Q: What does RPBE//rev-vdW-DF2 give for the reaction CH2NC(CH3)NCH* → CHNC(CH3)NCH* + H* on Al/Co-terminated CoAl(110) (remark: not checked against measurements)?
A: The energy of reaction with all species adsorbed separately is -0.27 eV.

Task: estimate the HSE06-D3(BJ)//r2SCAN+rVV10 result for the reaction NH2* + H* → NH3(g) (recombinative desorption) at two neighbouring top atoms (Ga-NH2 and Ga-H) on otherwise H-capped GaN(0001) (in-plane strain ε = −3.0%) (θ_H = 0.75 ML, cell area 0.99 nm²) (remark: not checked against measurements; the surface rearranged as it relaxed).
Answer: reaction energy to the separated products 3.09 eV, pre-desorption reaction energy (to adsorbed products) 1.37 eV and energy required to desorb the gaseous product 1.71 eV

Q: What does rev-vdW-DF2 give for SiF₂I₂(ads) → SiF₂I(ads) + I(ads) on CoSi(100) with mixed Co/Si termination (remark: not checked against measurements)?
A: The energy of reaction with all species adsorbed separately is -1.54 eV.

Task: estimate the optB88-vdW//rev-vdW-DF2 result for the reaction CCHC* → CHC* + C* on Rh(111) (remark: not checked against measurements).
Answer: energy of reaction with all species adsorbed separately 0.04 eV

Q: What does r2SCAN+rVV10 give for the reaction Sn-O + HF → Sn-F + H-O of one molecule with one Sn-O bond in SnO₂ in non-crystalline form (single typical site: bond length 2.02 Å, Sn under attack with 6 O neighbors, departing O with 3 Sn neighbors and angles to the bond of 123° and 139°) (remark: this method missed its lab check on reaction energies; a learned potential made the glass; other bonds change too; the search is unsure in glasses with a metal; the molecule splits at another bond first; the attacked bond doesn't fully break)?
A: The net reaction energy E_rxn (reference: molecule in vacuum and empty glass matrix, negative values favorable) is -0.10 eV.

Q: What does rev-vdW-DF2//r2SCAN+rVV10 give for the reaction Ru(EtCp)(dmpd) → C14H19Ru* + H* (by C-H scission; Ru(EtCp)(dmpd) = (2,4-dimethylpentadienyl)(ethylcyclopentadienyl)ruthenium) at a full inhibitor layer of acetic acid (bound by AcOH → C2H3O2* + ½ H2; 7.6 per nm²), less one molecule per cell, on clean ruthenium (0001) surface (1.57 nm² supercell) (remark: not checked against measurements; a product has no bond to the surface, and might desorb)?
A: The ΔE, separated reactants → adsorbed products is 0.72 eV.

Task: estimate the rev-vdW-DF2 result for the reaction W((CH3)3CN)* → W(CH3C(CH2)(CH3)N)* + H* on W(110) (remark: this method puts whole depositions too far uphill; a bond is so stretched that an adsorbate may be little more than its pieces; a ligand is bound by another atom than usual).
Answer: energy of reaction with all species adsorbed separately -0.20 eV

Task: estimate the HSE06-D3(BJ)//r2SCAN+rVV10 result for the reaction O-H* + Hf(NMe2)4 → O-Hf(NMe2)3* + HNMe2 (Hf(NMe2)4 = tetrakis(dimethylamido)hafnium) at a full inhibitor layer of (diethylamino)trimethylsilane (bound by SiMe3(NEt2) + H* → SiC3H9* + C4H11N; 2.5 per nm²) on amorphous HfO2 with 6.7 OH per nm² (1.19 nm² cell) (remark: not checked against measurements; a surface atom is drawn up, over an unknown barrier; one patch of a glass that a learned potential made).
Answer: ΔE, separated reactants → adsorbed products -0.59 eV and reaction energy to the fully separated products, referenced to the separated reactants -0.23 eV

Q: What does RPBE//rev-vdW-DF2 give for the reaction CNH* → CN* + H* on Ni(111) (remark: not checked against measurements)?
A: The energy of reaction with all species adsorbed separately is 0.26 eV.

Q: What does RPBE//rev-vdW-DF2 give for the reaction AlBr* + H* → Al* + HBr* on Al-terminated γ-TiAl(110) (remark: this method puts whole depositions too far uphill)?
A: The energy of reaction with all species adsorbed separately is 2.42 eV.

Q: What does rev-vdW-DF2//r2SCAN+rVV10 give for the etch step *MoOF + *F → MoOF2(g) (the Mo is an adatom, and takes F from the terrace) on Mo(110) with its terrace covered by 8.0 F per nm² (1.12 nm² surface cell) (remark: not checked against measurements; other bonds change too; the open-shell product is less sure)?
A: The reaction energy to the separated products is 4.16 eV, the E_des(product) is 3.67 eV and the E_des of the product from its lowest-energy adsorbed state found is 3.86 eV.

Task: estimate the optB88-vdW//rev-vdW-DF2 result for the reaction Sc(Cp)* → Sc* + (Cp)* on Sc/Si-terminated ScSi(010) (axes c < a < b) (remark: this method puts whole depositions too far uphill; the program warned about an electronic state).
Answer: energy of reaction with all species adsorbed separately 0.78 eV

Task: estimate the rev-vdW-DF2 result for CH₃NH(ads) → CH₂NH(ads) + H(ads) on Al₃Sc(111) with mixed Al/Sc termination (remark: not checked against measurements).
Answer: energy of reaction with all species adsorbed separately -0.13 eV

Q: What does rev-vdW-DF2 give for the reaction SiI2OC(CH3)(CHC(CH3)(O))* → acac* + SiI2* on Ru/Si-terminated CsCl-type RuSi(110) (acac: acetylacetonate) (remark: not checked against measurements)?
A: The energy of reaction with all species adsorbed separately is 0.76 eV.

Q: What does optB88-vdW//r2SCAN+rVV10 give for the reaction MoF6 → MoF5* + F* (opening one of the surface's Si-O bonds) on methylated a-SiO₂ representing SiOCH, with surface densities of 2.8 nm⁻² for Si-CH₃ and 1.4 nm⁻² for OH (1.45 nm² supercell) (remark: not checked against measurements; one patch of a glass that a learned potential made; the slab may have a lower form)?
A: The ΔE, separated reactants → adsorbed products is -0.73 eV.

Q: What does rev-vdW-DF2 give for the reaction Ir(hfac)* + O* → Ir* + CF3C(O)2CHC(CF3)O* on Ir(111) (hfac: hexafluoroacetylacetonate) (remark: this method puts whole depositions too far uphill)?
A: The energy of reaction with all species adsorbed separately is 0.65 eV.

Q: What does RPBE//rev-vdW-DF2 give for Al(CH₂CHCH₂)Cl₂(ads) → Al(CH₂CHCH₂)Cl(ads) + Cl(ads) on IrAl(110) with mixed Al/Ir termination (remark: this method puts whole depositions too far uphill)?
A: The energy of reaction with all species adsorbed separately is 0.06 eV.

Task: estimate the r2SCAN+rVV10 result for the reaction Si-F + HBr → Si-Br + HF of one molecule with one Si-F bond in 7 at.% F-doped silica glass (SiOF) modeled as Si₃₆F₈O₆₈ (single representative bond, r = 1.58 Å, attacked Si: r(Si-F) = 1.58 Å, r(Si-O) = 1.60/1.60/1.63 Å, leaving F: bound to 1 Si) (remark: this method missed its lab check on reaction energies; the glass is a bond-switching model).
Answer: ΔE_rxn (vs. free molecule + empty glass, by-product removed to the gas phase, negative = favourable) 0.75 eV

Q: What does optB88-vdW//rev-vdW-DF2 give for the reaction CH2C(C)C(CH2)CH2* → CH2CCH2* + CH2CC* on Al-terminated RuAl(100) (remark: not checked against measurements)?
A: The energy of reaction with all species adsorbed separately is 0.30 eV.

Q: What does optB88-vdW//rev-vdW-DF2 give for the reaction H₂* + I* → HI* + H* on Al-terminated Al₃Ta(110) (remark: not checked against measurements)?
A: The energy of reaction with all species adsorbed separately is 1.59 eV.

Q: What does rev-vdW-DF2 give for SiHBr₃(ads) → SiHBr₂(ads) + Br(ads) on Si-terminated Mo₃Si(110) (remark: not checked against measurements)?
A: The energy of reaction with all species adsorbed separately is -1.38 eV.

Q: What does r2SCAN+rVV10 give for the reaction MoO2Cl2 → MoO2Cl* + Cl* (dissociative adsorption) on pristine Nb(110) surface (1.23 nm² surface cell) (remark: not checked against measurements; other bonds change too)?
A: The reaction energy relative to the separated reactants is -6.93 eV.

Task: estimate the r2SCAN+rVV10//rev-vdW-DF2 result for the elementary step CH₂NC* + O* → CHNC* + OH* on Co(0001) (remark: not checked against measurements).
Answer: energy of reaction with all species adsorbed separately 0.11 eV

Task: estimate the r2SCAN+rVV10 result for the etch step (*Ge)2(*GeBr)GeBr → the surface without it + GeBr2(g) (GeBr2 leaving, with its neighbour's Br; once the site has reacted with 1 Br2) on bare Ge(100), with buckled dimers (p(2×2)) (1.28 nm² cell) (remark: this method missed its lab check on desorption; for the first to leave a perfect terrace).
Answer: reaction energy to the separated products 3.99 eV

Q: What does rev-vdW-DF2 give for CH₃CH₂CH₂C(ads) → CH₃CH₂CHC(ads) + H(ads) on Si-terminated CoSi₂(111) (remark: not checked against measurements)?
A: The energy of reaction with all species adsorbed separately is -0.10 eV.

Q: What does rev-vdW-DF2 give for the H-transfer step from adsorbed CH₃NHCH to the Cu(111) surface, CH₃NHCH* → CH₃NHC* + H* (remark: not checked against measurements)?
A: The energy of reaction with all species adsorbed separately is 0.09 eV.

Task: estimate the ωB97M-V//r2SCAN+rVV10 result for the reaction O-H* + Ru(EtCp)2 → O-Ru(EtCp)* + EtCpH (Ru(EtCp)2 = bis(ethylcyclopentadienyl)ruthenium) on 4H-SiC(0001), with one OH on each top Si atom (0.98 nm² cell) (remark: not checked against measurements; on the hexagonally stacked one of this polytype's two terraces).
Answer: reaction energy to the fully separated products, referenced to the separated reactants 1.46 eV

Q: What does r2SCAN+rVV10//rev-vdW-DF2 give for the reaction TaCp(CO)2* → TaCp(CO)* + CO* on Si-terminated TaSi2(10-12) (remark: this method puts whole depositions too far uphill; the surface itself rearranges)?
A: The energy of reaction with all species adsorbed separately is -0.62 eV.

Q: What does HSE06-D3(BJ)//r2SCAN+rVV10 give for the reaction O-H* + Ru(cymene)(chd) → O-Ru(chd)(cymene·H)* (Ru(cymene)(chd) = (1,3-cyclohexadiene)(p-cymene)ruthenium) on model native oxide of W: a-WO₃, 4.1 OH nm⁻² (1.46 nm² supercell) (remark: not checked against measurements; its electronic state is in doubt; one patch of a glass that a learned potential made)?
A: The ΔE, separated reactants → adsorbed products is -1.37 eV.

Q: What does RPBE//rev-vdW-DF2 give for bond cleavage in Ta(NH₃)F₂* yielding Ta(NH₂)F₂* + H* on ε-TaN(10-11) terminated by N atoms (remark: this method puts whole depositions too far uphill)?
A: The energy of reaction with all species adsorbed separately is -1.24 eV.

Q: What does rev-vdW-DF2 on r2SCAN+rVV10 geometries give for the reaction Zr-O + HF → Zr-F + H-O of one molecule with one Zr-O bond in Zr₂Al₂O₇ in non-crystalline form (one site picked for a low TS, d(Zr–O) = 2.03 Å, CN(attacked Zr) = 7 O, CN(leaving O) = 1 Al + 2 Zr, angles to the bond at O = 104°, 129°) (remark: the same calculation in r2SCAN+rVV10 missed its lab check on reaction energies; a learned potential made the glass; other bonds change too; the search is unsure in glasses with a metal; the molecule falls apart with no barrier; the attacked bond doesn't fully break)?
A: The net reaction energy E_rxn (reference: molecule in vacuum and empty glass matrix, negative values favorable) is -0.61 eV.

Q: What does HSE06-D3(BJ)//r2SCAN+rVV10 give for the reaction GeH3* → GeH2* + H* (decomposition of an adsorbed fragment; the group's H moves to a surface Si atom that is three or more bonds from its site, and its Ge atom bonds to a surface Ge atom that is two bonds from its site) at the two atoms of one dimer (Si-GeH3 and Si-H) on otherwise clean silicon(001)-2×1 with one germanium atom in the nearest like top site not bonded to the site (2.36 nm² surface cell) (remark: not checked against measurements; a bare dimer is flat rather than buckled in some state)?
A: The energy of the products relative to the reactants is -0.45 eV and the E_rxn to the product, at the best site located is -0.97 eV.